Simulation summary

PBEsol on r2SCAN+rVV10 geometries run on free-standing Hf₀.₅Zr₀.₅O₂ slab (parent phase: polar orthorhombic Pca21, orientation: (100), cation layers: 2), polar c axis, alternating Hf/Zr planes, 2 × (O → 2 F) per 26 Å² surface cell on each side (remark: not checked against measurements) finished: surface energy (mean of both faces, relative to the crystal and free HF and H2O at 0 K) = -1.03 J/m², energy relative to the bulk monoclinic (P21/c) phase and free HF and H2O at 0 K = -761.1 meV per cation, energy of the crystal that it was cut from relative to the bulk monoclinic (P21/c) phase = 55.2 meV per cation, vacuum level at the polarization's positive face minus that at its negative face = 0.07 eV
DD-PBE0 run on O at an interstitial site in low-density amorphous InGaZnO₄, ρ = 4.75 g cm⁻³, where the defect of charge 0 is a peroxide species, each O coordinated to Ga and Zn, the first at 1.91 and 2.03 Å, the second at 1.89 and 2.20 Å, respectively (remark: a learned potential made the glass; not checked against measurements, and a related check on crystals missed; a single hole may be bound too weakly; one site in one model; a lower form of another sort isn't counted) finished: effective correlation energy U = -1.09 eV
LDA run on wurtzite-structure GaN with 25% of its cation sites occupied by Y, stress-free, Ga₃₆Y₁₂N₄₈ SQS supercell, one configuration (remark: the same calculation in r2SCAN+rVV10 missed its lab check) finished: optical permittivity perpendicular to c = 6.31, optical permittivity along c = 6.37
r2SCAN-D4/SMD//B3LYP-D4 run on reaction of Si(OH)₂F-H with F⁻ in water that breaks the Si–H bond, 1 M etchant, 3 more waters treated explicitly, associative channel (remark: this method missed its lab check; the change with temperature is unreliable) finished: log10 of the Eyring rate per bond in s⁻¹ (80 °C, 1 mol/L of etchant) = 2.9